{"formula": "bare Ru(0001) surface", "case": "HfCl4 adsorbed on a full inhibitor layer of (dimethylamino)dimethyl(3,3,3-trifluoropropyl)silane (bound by SiMe2(C2H4CF3)(NMe2) → SiC7H15NF3* + ½ H2; 1.9 per nm²), less one molecule per cell,, slab cell with a surface area of 1.57 nm²", "xc": "r2SCAN+rVV10", "remark": "not checked against measurements", "E_ads of the molecule (negative = bound) [eV]": -3.20}
{"formula": "disordered RuO₂ on Ru(0001) with an OH density of 3.8 nm⁻² (ruthenium native-oxide model)", "case": "H2 adsorbed on a full inhibitor layer of aniline (bound by aniline + OH* → C6H6N* + H2O; 3.8 per nm²), slab cell with a surface area of 1.57 nm²", "xc": "rev-vdW-DF2//r2SCAN+rVV10", "remark": "r2SCAN+rVV10 missed its lab check on layers' densities and losses; its electronic state is in doubt; one patch of a glass that a learned potential made", "E_ads of the molecule (negative = bound) [eV]": -0.05}
{"formula": "bare TiN(100) slab", "case": "Mo(CO)6 adsorbed on a full inhibitor layer of diethyl sulfide (bound by Et2S → C2H5S* + C2H5*; 2.2 per nm²), slab cell with a surface area of 1.78 nm²", "xc": "rev-vdW-DF2//r2SCAN+rVV10", "remark": "not checked against measurements", "E_ads of the molecule (negative = bound) [eV]": -0.84}
{"formula": "bare Mo(110) surface", "case": "Mo(CO)6 adsorbed on a full inhibitor layer of 3-hexyne (bound by hexyne → C6H9* + ½ H2; 3.3 per nm²), less one molecule per cell,, slab cell with a surface area of 1.54 nm²", "xc": "r2SCAN+rVV10", "remark": "not checked against measurements", "E_ads of the molecule (negative = bound) [eV]": -0.52}
{"formula": "Si(100)-(2×1), with one H on each dimer atom, carrying the product of Si-H* + Ru(dmpd)2 → Si-Ru(dmpd)* + Hdmpd (with further changes of bonds)", "case": "H2 adsorbed, 1.18 nm² cell", "xc": "r2SCAN+rVV10", "remark": "not checked against measurements; includes a rearrangement of the surface; the precursor's own reaction is doubtful", "E_ads of the molecule (negative = bound) [eV]": -0.13}
{"formula": "amorphous TiO2 with 4.1 OH per nm², carrying the product of O-H* + Mo(PhEt)2 → O-Mo(PhEt)(PhEt·H)*", "case": "H2 adsorbed, 1.46 nm² cell", "xc": "r2SCAN+rVV10", "remark": "not checked against measurements; one patch of a glass that a learned potential made; the precursor's own reaction is doubtful", "E_ads of the molecule (negative = bound) [eV]": -0.08}
{"formula": "bare Cu(111) surface", "case": "tricarbonyl(trimethylenemethane)ruthenium adsorbed on a full inhibitor layer of 1-hexene (bound by BuCHCH2 → C6H11* + ½ H2; 2.7 per nm²), less one molecule per cell,, slab cell with a surface area of 1.48 nm²", "xc": "r2SCAN+rVV10", "remark": "not checked against measurements; the inhibitors move aside, over an unknown barrier", "E_ads of the molecule (negative = bound) [eV]": -1.08}
{"formula": "non-crystalline SiO₂ with 4.1 surface OH groups per square nanometer", "case": "dicarbonyl(methylcyclopentadienyl)(nitrosyl)molybdenum adsorbed on a full inhibitor layer of bis(dimethylamino)dimethylsilane (bound by SiMe2(NMe2)2 + H* → SiC4H12N* + C2H7N; 2.1 per nm²), less one molecule per cell,, slab cell with a surface area of 1.45 nm²", "xc": "r2SCAN+rVV10", "remark": "not checked against measurements; one patch of a glass that a learned potential made; the reference layer relaxed to a lower form; the slab has a lower form", "E_ads of the molecule (negative = bound) [eV]": -0.77}
{"formula": "bare TiC(100) slab", "case": "tricarbonyl(trimethylenemethane)ruthenium adsorbed on a full inhibitor layer of butanethiol (bound by BuSH → C4H9S* + H*; 2.5 per nm²), less one molecule per cell,, slab cell with a surface area of 1.21 nm²", "xc": "rev-vdW-DF2//r2SCAN+rVV10", "remark": "not checked against measurements", "E_ads of the molecule (negative = bound) [eV]": -1.39}
{"formula": "non-crystalline HfO₂ with 6.7 surface OH groups per square nanometer", "case": "tris(cyclopentadienyl)lanthanum adsorbed on a full inhibitor layer of aniline (bound by aniline + OH* → C6H6N* + H2O; 4.2 per nm²), slab cell with a surface area of 1.19 nm²", "xc": "optB88-vdW//r2SCAN+rVV10", "remark": "not checked against measurements; one patch of a glass that a learned potential made", "E_ads of the molecule (negative = bound) [eV]": -1.13}
{"formula": "hydroxylated rutile SnO₂(110), with 4.7 terminal OH and 4.7 bridging OH per nm²", "case": "tricarbonyl(2,3-dimethylbutadiene)ruthenium adsorbed, slab cell with a surface area of 1.29 nm²", "xc": "HSE06-D3(BJ)//r2SCAN+rVV10", "remark": "not checked against measurements; sensitive to the slab's thickness", "E_ads of the molecule (negative = bound) [eV]": -0.71}
{"formula": "H-terminated Ge(100)-(2×1), one H per surface dimer atom", "case": "RuO4 adsorbed, slab cell with a surface area of 1.28 nm²", "xc": "r2SCAN+rVV10", "remark": "not checked against measurements; an electron probably moves on adsorption", "E_ads of the molecule (negative = bound) [eV]": -0.60}